Task: estimate the PET-OMAD-S+D3(BJ) (machine-learned potential) result for C7H10O5 [P21] (under 3 GPa pressure).
Answer: lowest zone-center optical phonon frequency (negative if imaginary) 66.82 cm^-1

Task: estimate the rVV10 result for C24H12B2N4S4 [P-1].
Answer: lowest zone-center optical phonon frequency (negative if imaginary) 36.67 cm^-1

Q: What does GGA-PBEsol give for TlNa2PSe4 [I-42m]?
A: The lowest zone-center optical phonon frequency (negative if imaginary) is 13.27 cm^-1, the average ε_∞ is 6.255 and the polarization-averaged long-wavelength refractive index is 2.501.

Q: What does r²SCAN give for VNbLi2S4 [P-6m2]?
A: The lowest zone-center optical phonon frequency (negative if imaginary) is 65.39 cm^-1.

Task: estimate the SG4 result for ordered Al0.5Ga0.5 [Cmcm].
Answer: lowest zone-center optical phonon frequency (negative if imaginary) -65.18 cm^-1

Q: What does PET-OMAD-S (machine-learned potential) give for W2BaO6 [P-31m]?
A: The lowest zone-center optical phonon frequency (negative if imaginary) is 69.23 cm^-1.

Q: What does PET-OMat-S (machine-learned potential) give for Ti2Ge3 [C2/m]?
A: The lowest zone-center optical phonon frequency (negative if imaginary) is 87.12 cm^-1.

Q: What does PET-OMat-S (machine-learned potential) give for Cu2GeSe2Te [Imm2]?
A: The lowest zone-center optical phonon frequency (negative if imaginary) is 51.23 cm^-1.

Task: estimate the GGA-PBEsol result for FeSc2Mg [P4/mmm] (+2% (001) biaxial strain, out-of-plane dimension fixed).
Answer: lowest zone-center optical phonon frequency (negative if imaginary) 119.3 cm^-1

Task: estimate the MACE-MPA-0 (machine-learned potential) result for GaRu3Ge2 [P6/mmm].
Answer: lowest zone-center optical phonon frequency (negative if imaginary) -60.69 cm^-1

Task: estimate the SevenNet-0 (machine-learned potential) result for Cu3CaSi2 [C2/m].
Answer: lowest zone-center optical phonon frequency (negative if imaginary) 65.07 cm^-1

Task: estimate the r2SCAN+D3(BJ) result for PbH3BrClF [Pnma] (under 2 GPa pressure).
Answer: lowest zone-center optical phonon frequency (negative if imaginary) 20.31 cm^-1

Task: estimate the MACE-MPA-0+D3(BJ) (machine-learned potential) result for KTlC2O6 [R-3].
Answer: lowest zone-center optical phonon frequency (negative if imaginary) 82.75 cm^-1

Q: What does PET-OMAD-S (machine-learned potential) give for ScCdPS [R3m]?
A: The lowest zone-center optical phonon frequency (negative if imaginary) is 37.38 cm^-1.

Q: What does PET-OMat-S (machine-learned potential) give for SnNa2Cl4 [Cmmm]?
A: The lowest zone-center optical phonon frequency (negative if imaginary) is 41.50 cm^-1.

Task: estimate the r²SCAN result for IrMgKCl6 [P312].
Answer: lowest zone-center optical phonon frequency (negative if imaginary) 76.50 cm^-1, strong-absorption onset (α = 10 μm⁻¹) 4.368 eV, reflectivity R(λ = 589 nm) 9.960 %, refractive index at 589 nm 1.922, absorption index k at 589 nm 0.000 and refractive index at 193 nm 1.828